Calculated properties

1. AlInMgS$_4$ (I-4): r²SCAN+rVV10 density 2.95 g/cc, energy relative to competing phases 34 meV/atom, cohesive energy 4.13 eV atom⁻¹
2. AlNTi$_2$ MAX phase: r2SCAN density 4.35 g/cc, energy relative to competing phases -41 meV/atom, cohesive energy 5.73 eV atom⁻¹, electronic DOS g(E$_F$) 0.46 per eV per atom; vs measured: density = 4.3 g/cm³ (hexagonal H phase, calculated from lattice parameters)
3. Mg2TiON2 (P-3m1): r2SCAN density 4.05 g/cc, energy relative to competing phases 4 meV/atom, cohesive energy 5.46 eV atom⁻¹
4. B$_2$O$_6$PRb (I4$_1$/acd): r2SCAN density 3.33 g/cc, energy relative to competing phases 19 meV/atom, cohesive energy 5.86 eV atom⁻¹
5. BaS$_8$ (C2/c): r2SCAN density 2.47 g/cc, energy relative to competing phases 49 meV/atom, cohesive energy 3.37 eV atom⁻¹
6. Ge$_2$Pt$_3$Sb (P2$_1$): r2SCAN density 12.83 g/cc, energy relative to competing phases 51 meV/atom, cohesive energy 4.97 eV atom⁻¹, electronic DOS g(E$_F$) 0.29 per eV per atom
7. AsBa$_5$K$_2$Sb$_3$ (Cmcm): r2SCAN density 4.27 g/cc, energy relative to competing phases 106 meV/atom, cohesive energy 3.09 eV atom⁻¹
8. F$_{26}$H$_{16}$K$_{14}$Mg$_{13}$Zn (P-42m): r2SCAN density 2.71 g/cc, energy relative to competing phases 39 meV/atom, cohesive energy 3.67 eV atom⁻¹
9. magnesium gallium oxide (MgGa$_2$O$_4$) (P2$_1$3): r2SCAN density 5.28 g/cc, energy relative to competing phases 28 meV/atom, cohesive energy 5.04 eV atom⁻¹; vs measured: MgGa2O4 (spinel, Fd-3m): density = 5.298 g/cm³ (X-ray density)
10. B$_4$NSc$_2$V (R-3m): r2SCAN density 4.36 g/cc, energy relative to competing phases 60 meV/atom, cohesive energy 6.43 eV atom⁻¹, electronic DOS g(E$_F$) 0.22 per eV per atom
11. La6PoO12 (R-3): r2SCAN density 6.52 g/cc, energy relative to competing phases -58 meV/atom, cohesive energy 6.31 eV atom⁻¹
12. Ga$_6$NiSr (P4/mmm): r2SCAN density 6.42 g/cc, energy relative to competing phases 16 meV/atom, cohesive energy 3.35 eV atom⁻¹, electronic DOS g(E$_F$) 0.26 per eV per atom
13. In$_4$LiSe$_5$ (I4/m): r2SCAN density 6.04 g/cc, cohesive energy 3.11 eV atom⁻¹, electronic DOS g(E$_F$) 0.283 per eV per atom
14. D03 TaW$_3$: r2SCAN density 18.69 g/cc, energy relative to competing phases 6 meV/atom, cohesive energy 8.05 eV atom⁻¹, electronic DOS g(E$_F$) 0.40 per eV per atom
15. Na$_2$NiO$_4$Pb (C2/m): r²SCAN+U density 6.64 g/cc, energy relative to competing phases 24 meV/atom
16. Y2Zr2O7 (Ama2): r2SCAN density 5.48 g/cc, energy relative to competing phases 40 meV/atom, cohesive energy 7.39 eV atom⁻¹